According to one-shot HSE06 on r²SCAN+rVV10 orbitals and geometries, a free-standing ZrO2 slab (parent phase: tetragonal P42/nmc, orientation: (101), cation layers: 5) (hkl in the 3.6 × 3.6 × 5.2 Å cell setting, 3 NH3/45 Å² adsorbed on each face) (remark: not checked against measurements; it may have no barrier to the lower form; sensitive to the arrangement of H; only metastable) has an ionisation energy change ΔIE from the bare film (bulk band-edge reference, two-face average) of -2.03 eV.
According to one-shot HSE06 on r²SCAN+rVV10 orbitals and geometries, a freestanding Hf0.5Zr0.5O2 membrane with (001) faces and 2 cation layers, derived from the monoclinic P21/c polymorph (alternating planes of hafnium and zirconium, uptake of 2 H2O per 27 Å² cell on each face) (remark: not checked against measurements; sensitive to the arrangement of H) has an ionisation energy change ΔIE from the bare film (bulk band-edge reference, two-face average) of -1.01 eV.
According to one-shot HSE06 on r²SCAN+rVV10 orbitals and geometries, a substrate-free HfO2 film with a thickness of 5 cation layers, cut parallel to the (111) plane of the polar Pca21 crystal (polar along c, each face carrying 4 H2O per 45 Å² cell, with 1 H⁺ fewer on the positive face and 1 more on the negative face) (remark: not checked against measurements; some molecules are loosely bound and turn easily; sensitive to the arrangement of H) has an ionisation energy change ΔIE from the bare film (bulk band-edge reference, two-face average) of -1.67 eV.